We ran HISS on a-In-Ga-Zn-O (In:Ga:Zn = 1:4:1) containing an H_i defect (mean over sites) (remark: a learned potential made the glass; leaves out levels buried in the valence band, so may be too shallow) and found that its Kohn-Sham eigenvalue of the occupied H state minus E_CBM (q = -1) is -3.30 eV.
When H at an interstitial site in a-Ga2O3 (mean over sites) is calculated with HISS (remark: a learned potential made the glass; leaves out levels buried in the valence band, so may be too shallow), the Kohn-Sham eigenvalue of the occupied H state minus E_CBM (q = -1) is -3.91 eV.